Computed values

Compound, Space group, Case, Functional, Remark, Result
URh2Ge2, P4/nmm, "(100) facet, 8.3 Å slab", rev-vdW-DF2, not the ground state, density of states within about 0.2 eV of the Fermi level 1.469 states/eV per atom; spin polarisation near the Fermi level 63.33 %; largest spin moment on one atom 1.883 μB
BaAu, Pnma, "(100) surface, 12.4 Å film", rMS-RPBEl, -, density of states within about 0.2 eV of the Fermi level 0.773 states/eV per atom
Ca4Sb2N, I4/mmm, "(100) facet, 11.8 Å slab", HSE, -, density of states within about 0.2 eV of the Fermi level 0.430 states/eV per atom
ScAu3, Pmmn, -, LDA (VWN), -, density of states within about 0.2 eV of the Fermi level 0.412 states/eV per atom